diamond cubic Si (Fd-3m), Al on Si's site next to N on Si's site, charge -1, Cs symmetry, atom: the defect's N, with 2 Si and 1 Al as neighbours by r2SCAN meta-GGA -> highest single-atom vibrational wavenumber with all other atoms frozen 670 cm^-1, ν̃_E (intermediate-stiffness axis, all other atoms fixed) 575 cm^-1, Einstein-oscillator wavenumber ν̃_E for one atom vibrating along its axis of smallest force constant in an otherwise rigid lattice 297 cm^-1
bare RuAl(110), ordered monolayer of the phosphonic acid C6H7O3P (R-PO(OH)2 → RPO3* + H2, R = phenyl), 3.19 molecules per nm², 2 per cell by optB88-vdW on rev-vdW-DF2 geometries (remark: this kind of calculation missed its lab check; r2SCAN+rVV10's magnetism here may be an artefact; such changes were mostly too negative; noisy by about 0.05 eV; the molecules pull a cation off the surface, and may etch it) -> Φ_coated − Φ_uncoated -1.52 eV
CuZn (Pm3̄m, No. 221), cleavage on the (111) plane, cut between atomic planes 0.84 Å apart, with Zn outermost on one side and Cu on the other by r2SCAN meta-GGA (remark: not checked against measurements; may depend on the slab's thickness) -> Griffith work of fracture after relaxation in a 1×1 in-plane cell (both fracture surfaces together) 3.26 J/m^2
4H-SiC, complex of Si-site Mg and C-site B, 4H polytype, charge -2, spin 1/2, on the quasi-cubic site of C and the quasi-cubic site of Si, about C3v symmetry, nucleus: C with 3 Si at 1.81 to 1.82 Å and 1 Mg at 2.07 Å, 3.43 Å from the atom with the most spin, mean of 3 alike by r2SCAN on HSE06 geometries -> site spin magnetisation (Voronoi-cell integration) 0.025 electrons
2-atom Fe cluster on bare β-Si₃N₄(0001), lowest form found, unreacted with the surface by r2SCAN+rVV10 (remark: this method missed its lab check; the surface is metastable, as it has a lower form) -> island binding energy per atom with respect to well-separated adatoms (> 0 if bound) -0.28 eV, energy required to detach a single atom from the cluster onto the bare surface as an isolated adatom -0.56 eV, formation energy per atom relative to the bulk metal 0.33 eV, cohesive energy per atom of the adsorbed cluster, including its bonding to the surface, vs. free atoms (positive = bound) 4.55 eV
AlAs (F4̄3m, No. 216), in biaxial tension in (111), equal strains in the plane, free along its normal by DFT (PBEsol) -> true stress averaged over the two in-plane directions at ε_biax = 24% 13.7 GPa, true stress averaged over the two in-plane directions at ε_biax = 26% 13.5 GPa
solid Lu(C5H4SiMe3)3 (C5H4SiMe3 has SMILES C[Si](C)(C)c1cc[cH-]c1), molecular crystal, space group Pbca, 8 formula units per primitive cell by rev-vdW-DF2 -> mean Lu-C bond length 2.638 Å, shortest intermolecular d(C···H) 2.69 Å, shortest intermolecular hydrogen–hydrogen contact distance 2.17 Å, shortest intermolecular carbon–carbon contact distance 3.47 Å
m-ZrO₂, complex of a Zr-site vacancy and O-site Cl, charge -1, at a 3-fold site of O, C1 symmetry by HSE06 at r2SCAN's lattice -> length of the defect's Cl-O bond 1.643 Å